Computed values

compound, symmetry, system, functional, result
Zr₂MnIr₂ZnAl₂, "Fmm2, No. 42", -, r2SCAN meta-GGA, formation energy -0.61 eV/atom
Mo₆Ru₇, "R3̄m, No. 166", -, DFT (PBEsol), atomic volume 14.6 Å^3/atom
In2Ga2PSb3, P3m1, "-2.4% biaxial strain in the (0001) plane, other dimensions held", WC, calculated bandgap energy 0.00 eV
Ag₄Zn₅Al, "P4/mmm, No. 123", -, MACE-MPA-0 (machine-learned potential), formation energy -0.03 eV/atom
Hf₃SiC, "Cmcm, No. 63", under biaxial strain of -1.6% in the (001) plane, BLYP, calculated bandgap energy 0.00 eV
PbGe₂SSe₂, "Imm2, No. 44", -, MACE-MPA-0 (machine-learned potential), formation energy -0.30 eV/atom
Ca₄SbSe₂Cl, "I4/mmm, No. 139", -, MACE-MPA-0 (machine-learned potential), lowest zone-centre optic mode frequency (negative when imaginary) 69.86 cm^-1
trirutile ZnTa₂O₆, -, "ε_biax = +1.5% in the (100) plane, all other strains zero", B3PW91, optical absorption threshold at 10 per micron 5.089 eV; power reflection coefficient at 589 nm 13.88 %; refractive index n (λ = 589 nm) 2.188; absorption index k at 589 nm 0.000; refractive index n (λ = 193 nm) 2.721; absorption index k at 193 nm 1.435
PbBi₂O₆, "P3̄1m, No. 162", -, MACE-MPA-0 (machine-learned potential), Voigt–Reuss–Hill shear modulus 30.77 GPa; isotropic Young's modulus in the Voigt–Reuss–Hill (VRH) scheme 79.97 GPa; c11 159.4 GPa; c12 86.78 GPa; c13 40.38 GPa; c33 56.66 GPa
SrCuTeO6, P312, -, r2SCAN meta-GGA, DOS near E_F (about ±0.4 eV) 0.291 states/eV per atom; electron spin polarization in an energy window around E_F 89.60 %; maximum site-projected spin moment 0.495 μ_B
Ba₂Pt₂Pd₂Sb₃, "I4̄m2, No. 119", -, HSE06 hybrid DFT, atomic volume 25.5 Å^3/atom
ordered Hf₀.₅Ti₀.₅SnS₄, "C2/m, No. 12", -, r2SCAN meta-GGA, calculated minimum vertical band gap 0.519 eV